First-principles data

DD-PBE0 on HSE06 geometries gives As on O's site in α-Al2O3 [R-3c] (charge 0, spin 1/2, about C2 symmetry, nucleus: Al with 5 O at 1.76 to 2.17 Å and 1 As at 2.15 Å, 2.15 Å from the atom with the most spin, mean of 2 alike) (remark: the isotropic part lacks core polarization) a ²⁷Al Fermi contact coupling A_iso of -25.2 MHz and an axial part b of the aluminum-27 hyperfine interaction (A∥ = A_iso + 2b) of 1.08 MHz.
DD-PBE0 on HSE06 geometries gives Oᵢ in wurtzite aluminum nitride [P6₃mc, hexagonal] (charge -1, spin 1/2, about Cs symmetry, nucleus: Al with 5 N at 1.92 to 2.05 Å, 2.05 Å from the atom with the most spin) (remark: this charge is never the stable one; the isotropic part lacks core polarization) a ²⁷Al Fermi contact coupling A_iso of -16.8 MHz and an axial part b of the aluminum-27 hyperfine interaction (A∥ = A_iso + 2b) of 5.10 MHz.